Calculated properties

r2SCAN run on Hf3Co8Ga (R3m), (10-11) surface finished: E_surf = 2.33 J/m²
r2SCAN run on Mg2Pd3Sb (P-3m1), (0001) surface finished: E_surf = 1.01 J/m²
r2SCAN run on (010) orthorhombic ZrTi₂C surface (Cmmm, no. 65) finished: E_surf = 1.95 J/m²
r2SCAN+rVV10 run on (112) tetragonal Nb₆MoRu surface (I4/mmm, no. 139) finished: E_surf = 3.12 J/m²
r2SCAN run on YZnAlGe2 (P3m1), (0001) surface finished: E_surf = 0.90 J/m²
r2SCAN run on ZnHfN2 (P3m1), (10-11) surface (remark: may be polar) finished: E_surf = 1.71 J/m²
r2SCAN+D4 run on (011̄5) rhombohedral Sb₈Te₃ surface (R3̄m, no. 166) finished: E_surf = 0.44 J/m²
r2SCAN run on ZrCoSn (P-62m), (10-11) surface finished: E_surf = 1.67 J/m²
r2SCAN run on (101̄1) hexagonal Sc₂InN surface (P6₃/mmc, no. 194) finished: E_surf = 1.36 J/m²
r2SCAN run on (0001) rhombohedral NaSc₃Se₄ surface (R3̄m, no. 166) finished: E_surf = 0.58 J/m²
r2SCAN run on cubic Laves phase YCo2 (Fd-3m), (100) surface finished: E_surf = 1.55 J/m²
r2SCAN run on (110) orthorhombic Ag₂Au₃Zn₃ surface (Immm, no. 71) (remark: perhaps lowered by a distortion) finished: E_surf = 0.98 J/m²
PBEsol run on (211) cubic CaCu₄In surface (F4̄3m, no. 216) finished: E_surf = 1.38 J/m²
r2SCAN+U run on (101̄0) trigonal Mn₄Ta₂O₉ surface (P3̄c1, no. 165) finished: E_surf = 1.01 J/m²
r2SCAN run on (011) orthorhombic Al₈GeO₁₄ surface (Pmc2₁, no. 26) (remark: may be polar) finished: E_surf = 1.27 J/m²
r2SCAN run on (100) CaGeO₃ garnet surface finished: E_surf = 2.11 J/m²
PBEsol run on (112̄0) rhombohedral Y₃Rh₄Hg surface (R3̄m, no. 166) finished: E_surf = 1.42 J/m²
r2SCAN run on (011) orthorhombic ZrFeCo surface (Imma, no. 74) finished: E_surf = 2.42 J/m²
PBEsol run on (001) orthorhombic Zr₄CN surface (Imma, no. 74) finished: E_surf = 1.85 J/m²
r2SCAN run on (201) monoclinic Cd₂Ge₂As₃P surface (C2, no. 5) finished: E_surf = 0.65 J/m²
r2SCAN run on (101) tetragonal FeCo₂ surface (I4/mmm, no. 139) finished: E_surf = 2.91 J/m²
r2SCAN run on (101̄4) rhombohedral Y₃Cu₂Al₇ surface (R3̄m, no. 166) finished: E_surf = 1.49 J/m²
r2SCAN+rVV10 run on (102) tetragonal AgInS₂ surface finished: E_surf = 0.61 J/m²
r2SCAN run on (116) tetragonal MgBeSn₂P₄ surface (I4̄, no. 82) (remark: may be polar) finished: E_surf = 0.93 J/m²